Simulation summary

Formula & System & Theory & Isotropic ¹¹B hyperfine coupling a [MHz] & Axial ¹¹B hyperfine coupling b (A∥ = a + 2b) [MHz] & Quadrupole coupling eQVzz/h of ¹¹B [MHz] & Net spin on the atom (in its Voronoi cell) [electrons] \\
\hline
c-BN & Mg-Mg pair ($\mathrm{Mg_{B}}$–$\mathrm{Mg_{B}}$), charge -1, spin 1/2, about C2v symmetry, nucleus: B with 4 N at 1.53 to 1.58 Å, 4.05 Å from the atom with the most spin, mean of 2 alike & DD-PBE0 on HSE06 geometries & -2.20 & 1.03 & -0.37 & 0.003 \\